Calculated properties

Q: What does SevenNet-0 (machine-learned potential) give for Fe6CoPt2Mn (P4mm)?
A: The shear modulus (Hill average) is 63.99 GPa, the Young's modulus (Hill average) is 167.9 GPa, the elastic constant C11 is 188.9 GPa, the elastic constant C12 is 116.4 GPa, the elastic constant C13 is 132.3 GPa and the elastic constant C33 is 207.9 GPa.

Q: What does PBEsol give for LiYNiSn (F-43m)?
A: The shear modulus (Hill average) is 61.72 GPa, the Young's modulus (Hill average) is 150.7 GPa, the elastic constant C11 is 162.5 GPa, the elastic constant C12 is 53.62 GPa and the elastic constant C44 is 67.11 GPa.

Q: What does SevenNet-0 (machine-learned potential) give for NaAlSiSe4 (I-4)?
A: The shear modulus (Hill average) is 10.41 GPa, the Young's modulus (Hill average) is 27.17 GPa, the elastic constant C11 is 43.66 GPa, the elastic constant C12 is 13.31 GPa, the elastic constant C13 is 18.71 GPa and the elastic constant C33 is 25.38 GPa.

Q: What does PET-OMat-S (machine-learned potential) give for Mg4Pd3Cd (R-3m) (cell parameters taken from Mg4Pd3Zn)?
A: The shear modulus (Hill average) is 28.74 GPa, the Young's modulus (Hill average) is 78.46 GPa, the elastic constant C11 is 157.5 GPa, the elastic constant C12 is 76.43 GPa, the elastic constant C13 is 58.21 GPa and the elastic constant C33 is 169.6 GPa.

Q: What does PET-OMat-S (machine-learned potential) give for SrCaNI (P-6m2)?
A: The shear modulus (Hill average) is 26.98 GPa, the Young's modulus (Hill average) is 67.49 GPa, the energy relative to the R-3m structure is -2.26 meV/atom, the Poisson's ratio (Hill average) is 0.251, the longitudinal speed of sound in a polycrystal is 4.285 km/s and the transverse speed of sound in a polycrystal is 2.472 km/s.

Q: What does SevenNet-l3i5 (machine-learned potential) give for Ru7Co (Fm-3m)?
A: The shear modulus (Hill average) is 90.73 GPa, the Young's modulus (Hill average) is 248.1 GPa, the elastic constant C11 is 384.8 GPa, the elastic constant C12 is 273.6 GPa, the elastic constant C44 is 126.0 GPa and the Poisson's ratio (Hill average) is 0.367.

Q: What does PET-OMat-S (machine-learned potential) give for TiMo5 (Cmmm)?
A: The shear modulus (Hill average) is 85.97 GPa, the Young's modulus (Hill average) is 228.9 GPa, the Poisson's ratio (Hill average) is 0.331, the longitudinal speed of sound in a polycrystal is 6.058 km/s, the transverse speed of sound in a polycrystal is 3.045 km/s and the elastic Debye temperature is 405.6 K.

Q: What does MACE-MPA-0 (machine-learned potential) give for CrPd2Cu (Fmmm)?
A: The shear modulus (Hill average) is 63.22 GPa, the Young's modulus (Hill average) is 164.8 GPa, the highest zone-centre vibration of the computed cell is 210.3 cm⁻¹, the Poisson's ratio (Hill average) is 0.304, the longitudinal speed of sound in a polycrystal is 4.868 km/s and the transverse speed of sound in a polycrystal is 2.585 km/s.